Simulation summary

HSE06 on r2SCAN geometries run on amorphous In-Ga-O with In:Ga = 1:2, In atom (with a share of the trapped electrons; neighbours O at 2.02, 2.08 and 2.51 Å; nearest metal In at 2.72 Å; 2.62 Å from the defect) at an O vacancy holding one H (charge -1; as H on metal; the missing O was bonded to 2 In and 2 Ga; nearest metals Ga at 1.9 Å, Ga at 2.4 Å, In at 2.5 Å, In at 2.6 Å and In at 2.7 Å) (remark: such values missed their lab check, which had only other elements; a learned potential made the glass; metals trap two of the electrons, and in HSE06 such forms are almost never as stable as charge +1) finished: ¹¹⁵In C_Q = 517 MHz, quadrupolar asymmetry parameter ηQ = 0.55
HSE06 on r2SCAN geometries run on amorphous phase of In-Ga-Zn-O with 2:1:2 cation stoichiometry, In atom (bonded to 6 O; to 5 O without the defect; 2.87 Å from the defect) at interstitial H (charge -1; as a hydroxyl; nearest metals Zn at 2.4 Å, In at 2.5 Å, Zn at 2.7 Å, Zn at 2.7 Å and In at 2.9 Å) (remark: such values missed their lab check, which had only other elements; a learned potential made the glass; metals trap two of the electrons, and in HSE06 such forms are almost never as stable as charge +1; includes a lasting rearrangement of the glass; the sign means little, as η is near 1) finished: ¹¹⁵In C_Q = -252 MHz
r2SCAN with semicore states run on amorphous In-Zn-O with In:Zn = 5:1, In atom (bonded to 6 O at 2.13 to 2.24 Å), quenched sample no. 1, free of defects (remark: such values missed their lab check, which had only other elements; a learned potential made the glass) finished: ¹¹⁵In C_Q = -172 MHz
DFT (r2SCAN) run on amorphous In-Ga oxide (In:Ga = 1:1), In atom (bonded to 6 O at 2.13 to 2.32 Å), defect-free, quenched sample 4 (remark: such values missed their lab check, which had only other elements; a learned potential made the glass) finished: ¹¹⁵In C_Q = -203 MHz, quadrupolar asymmetry parameter ηQ = 0.68
DFT (r2SCAN) run on low-density a-InGaZnO₄ model with ρ = 4.75 g·cm⁻³, In atom (bonded to 6 O; 2.97 Å from the defect) at interstitial H (charge +1; as a hydroxyl; nearest metals Zn at 2.4 Å, Ga at 2.5 Å, Ga at 2.6 Å, In at 2.8 Å and In at 3.0 Å) (remark: such values missed their lab check, which had only other elements; a learned potential made the glass; includes a lasting rearrangement of the glass; the sign means little, as η is near 1) finished: ¹¹⁵In C_Q = 242 MHz, quadrupolar asymmetry parameter ηQ = 0.96
LAK on r2SCAN geometries run on amorphous In-Ga-Zn oxide (In:Ga:Zn = 3:1:2), In atom (bonded to 6 O; 2.66 Å from the defect) at an O vacancy (charge 0; the missing O was bonded to 3 In and 1 Zn; nearest metals Zn at 1.5 Å, In at 2.0 Å, In at 2.4 Å, In at 2.7 Å and In at 3.4 Å) (remark: such values missed their lab check, which had only other elements; a learned potential made the glass; includes a lasting rearrangement of the glass) finished: ¹¹⁵In C_Q = 106 MHz
LAK on r2SCAN geometries run on amorphous In-Ga-Zn oxide (In:Ga:Zn = 1:1:2), In atom (bonded to 6 O; 2.87 Å from the defect) at interstitial H (charge +1; as a hydroxyl; nearest metals Zn at 2.3 Å, Zn at 2.5 Å, Ga at 2.5 Å, In at 2.9 Å and Ga at 3.0 Å) (remark: such values missed their lab check, which had only other elements; a learned potential made the glass) finished: ¹¹⁵In C_Q = -255 MHz
HSE06 on r2SCAN geometries run on amorphous In-Ga-O with In:Ga = 3:1, In atom (bonded to 5 O at 2.02 to 2.22 Å), quenched sample no. 2, free of defects (remark: such values missed their lab check, which had only other elements; a learned potential made the glass; the sign means little, as η is near 1) finished: ¹¹⁵In C_Q = -299 MHz
DFT (r2SCAN) run on amorphous phase of In-Ga-Zn-O with 10:1:1 cation stoichiometry, In atom (bonded to 6 O; 3.39 Å from the defect) at interstitial H (charge +1; as a hydroxyl; nearest metals In at 2.5 Å, In at 2.7 Å, Ga at 2.7 Å, In at 2.8 Å and In at 2.9 Å) (remark: such values missed their lab check, which had only other elements; a learned potential made the glass; includes a lasting rearrangement of the glass) finished: ¹¹⁵In C_Q = -123 MHz, quadrupolar asymmetry parameter ηQ = 0.58
LAK on r2SCAN geometries run on amorphous phase of In-Ga-Zn-O with 5:1:3 cation stoichiometry, In atom (bonded to 5 O; 3.70 Å from the defect) at an O vacancy (charge +2; the missing O was bonded to 3 In; nearest metals In at 2.1 Å, In at 2.4 Å, In at 2.5 Å, Ga at 3.1 Å and Zn at 3.5 Å) (remark: such values missed their lab check, which had only other elements; a learned potential made the glass) finished: ¹¹⁵In C_Q = 84 MHz
DFT (r2SCAN) run on amorphous phase of In-Ga-Zn-O with 3:1:1 cation stoichiometry, In atom (bonded to 5 O; to 6 O without the defect; 2.52 Å from the defect) at an O vacancy (charge 0; the missing O was bonded to 2 In, 1 Ga and 1 Zn; nearest metals In at 1.4 Å, Ga at 1.7 Å, Zn at 2.5 Å, In at 2.5 Å and In at 3.7 Å) (remark: such values missed their lab check, which had only other elements; a learned potential made the glass) finished: ¹¹⁵In C_Q = -101 MHz, quadrupolar asymmetry parameter ηQ = 0.80
LAK on r2SCAN geometries run on amorphous phase of In-Ga-Zn-O with 2:1:1 cation stoichiometry, In atom (bonded to 6 O; to 5 O without the defect; 3.80 Å from the defect) at interstitial H (charge -1; as H on metal; nearest metals In at 1.7 Å, In at 2.1 Å, Zn at 2.5 Å, In at 3.2 Å and In at 3.4 Å) (remark: such values missed their lab check, which had only other elements; a learned potential made the glass; usually not the lowest form at this charge; includes a lasting rearrangement of the glass; the sign means little, as η is near 1) finished: ¹¹⁵In C_Q = 189 MHz
HSE06 on r2SCAN geometries run on amorphous phase of In-Ga-Zn-O with 2:2:1 cation stoichiometry, In atom (bonded to 6 O; 3.49 Å from the defect) at interstitial H (charge +1; as a hydroxyl; nearest metals In at 2.3 Å, Ga at 2.6 Å, In at 2.6 Å, In at 2.7 Å and Ga at 2.9 Å) (remark: such values missed their lab check, which had only other elements; a learned potential made the glass) finished: ¹¹⁵In C_Q = 144 MHz
HSE06 on r2SCAN geometries run on amorphous phase of In-Ga-Zn-O with 5:1:6 cation stoichiometry, In atom (bonded to 6 O; 3.94 Å from the defect) at an O vacancy holding one H (charge +1; as H on metal; the missing O was bonded to 1 In, 1 Ga and 1 Zn; nearest metals Zn at 1.8 Å, Ga at 2.0 Å, In at 2.7 Å, Zn at 3.3 Å and Zn at 3.4 Å) (remark: such values missed their lab check, which had only other elements; a learned potential made the glass) finished: ¹¹⁵In C_Q = -128 MHz
HSE06 on r2SCAN geometries run on amorphous In-Zn-O with In:Zn = 1:1, In atom (bonded to 6 O at 2.12 to 2.37 Å), quenched sample no. 2, free of defects (remark: such values missed their lab check, which had only other elements; a learned potential made the glass) finished: ¹¹⁵In C_Q = -169 MHz
HSE06 on r2SCAN geometries run on amorphous In-Zn-O with In:Zn = 2:1, In atom (bonded to 5 O at 2.01 to 2.26 Å), quenched sample no. 2, free of defects (remark: such values missed their lab check, which had only other elements; a learned potential made the glass; the sign means little, as η is near 1) finished: ¹¹⁵In C_Q = -289 MHz